Calculated properties

## CrTi2MoN4 [P3m1], (11-20) surface, 5.6 Å film
HSE06 hybrid DFT results
maximum site-projected spin moment: 2.463 μB

## rhombohedral zinc silver selenide (Zn₁₇AgSe₁₈) [#160]
optB88-vdW results
remark: doubtful
maximum site-projected spin moment: 0.000 μB

## triclinic copper platinum fluoride (CuPtF₆) [#2]
DFT (PBEsol) results
maximum site-projected spin moment: 0.653 μB

## zircon-type HoVO₄, (110) face, 5.0 Å thin film
r2SCAN meta-GGA results
maximum site-projected spin moment: 3.925 μB

## Ba3Ti2MnO9 [P-3m1], neutral Ba vacancy (site 1 of 2), 45-atom cell
vdW-DF2 results
maximum site-projected spin moment: 2.219 μB

## monoclinic barium magnesium antimonide (BaMg₂Sb₂) [#15], Te_Sb, 1 in every 16 substituted
r2SCAN meta-GGA results
maximum site-projected spin moment: 0.021 μB

## orthorhombic gadolinium vanadium oxide (GdVO₃) [#62], (100) face, 5.6 Å thin film
HSE06 hybrid DFT results
remark: not the ground state
maximum site-projected spin moment: 6.946 μB

## AgCN4H4 [P-1], neutral H interstitial, 40-atom cell
rVV10 results
remark: doubtful: differences from other cells or methods may come from unequal k-meshes, smearings or other settings
maximum site-projected spin moment: 0.200 μB

## rhombohedral potassium chromium telluride (KCrTe₂) [#166]
B3LYP results
maximum site-projected spin moment: 3.296 μB

## tetragonal sodium cobalt oxide (Na₃CoO₂) [#136]
HISS results
maximum site-projected spin moment: 1.857 μB

## monoclinic magnesium gold carbide (Mg₁₅AuC₂₄) [#8]
DFT (PBEsol) results
remark: doubtful: the moment doesn't fit the electron count, so bands are partly filled on this k-mesh
maximum site-projected spin moment: 0.133 μB

## rhombohedral BiFeO₃
MS-PBEl results
maximum site-projected spin moment: 3.920 μB
lab value: ordered moment = 3.7 μB (perovskite, for Fe, neutron diffraction)